vdW-DF3-opt1 predicts that trigonal Ga2PAs (space group P3m1) has an average volume per atom of 21.4 A^3/atom. r²SCAN+SOC gives rhombohedral CaIn2PbBr6 (space group R3) an E_form of -1.37 eV atom⁻¹. PET-OMat-S (machine-learned potential) predicts that MgZrRu4 (space group F-43m) has an E_form of -0.13 eV atom⁻¹. r²SCAN+D3(BJ) predicts that trigonal HfZr4S3Se7 (space group P3m1) has an average volume per atom of 24.6 A^3/atom. MS-PBEl predicts that tetragonal ScAuF4 (space group P4/mmm) has an E_form of -2.42 eV atom⁻¹. DD-r²SCANH predicts that SrZn2F6 (space group C2/m) (-2.4% biaxial strain in the (001) plane) has a computed bandgap of 10.69 eV. PET-OMAD-S (machine-learned potential) predicts that monoclinic Pt6SiGe3 (space group C2/m) (uniaxial [100] strain of -0.8%) (remark: without LO-TO splitting) has a highest-frequency Γ mode without LO–TO splitting of 270 cm-1. DFT-HSE06 gives monoclinic ZnHgWO4 (space group Cc) an average volume per atom of 15.2 A^3/atom. DFT-PBEsol predicts that TaMo2CN2 (space group Cm) has an electron-phonon resistivity at 300 K of 21.4 micro-ohm cm. DFT-PBEsol gives Ba2GaSn (space group Amm2) a computed bandgap of 0.00 eV. MS0 gives cubic Sc2AlHg (space group Fm-3m) an E_form of -0.53 eV atom⁻¹. DFT-PBEsol gives monoclinic In4PAs3 (space group C2/m) a Debye temperature from elastic constants of 255.2 K.